[hybrid DFT (HSE06)] Au2Bi3 [P63/mmc], (0001) surface, 13.3 Å film: calculated electronic band gap = 0.00 eV
[hybrid DFT (HSE06)] Ca3Ag2Zn [P4/mmm], (110) surface, 7.7 Å film: calculated electronic band gap = 0.00 eV
[hybrid DFT (HSE06)] AuSn₄, (010)-oriented film, ≈12 Å thick, Sn → Sb substitution at the outermost Sn sites: calculated electronic band gap = 0.00 eV
[vdW-DF3-opt1] Sc₃CoAl₃Sn₂ [#189]: calculated electronic band gap = 0.00 eV
[CAM-B3LYP] Rb₃K₃Cd₆As₅P [#157]: calculated electronic band gap = 2.83 eV
[DFT (r2SCAN)] V₄Co₅ [#139], (100)-oriented surface, 7.6 Å thick film: calculated electronic band gap = 0.00 eV
[HSE06+D3(BJ)] Bi₂PoSe₂ [#160]: calculated electronic band gap = 0.62 eV
[HSEsol] ZrO2 [Pca21]: calculated electronic band gap = 5.47 eV; vs experimental value: ZrO2 (phase not stated): band gap = 5.8 eV (indirect)
[r²SCAN+D3(BJ)-ATM] Sc₂HfIn₃ [#123], (101)-oriented surface, 9.2 Å thick film: calculated electronic band gap = 0.00 eV
[r²SCAN+D3(BJ)] TiSnS₃Se [#8], 2D form, 1-layer (remark: doubtful: the gap is so narrow that the bands may be crossed or inverted): calculated electronic band gap = 0.10 eV
[hybrid DFT (HSE06)] PdPbF₆ [#166], (112̄0)-oriented surface, 3.7 Å thick film: calculated electronic band gap = 3.45 eV
[rVV10] InSiTe3 [C2/m], sheet, 2 layers: calculated electronic band gap = 0.54 eV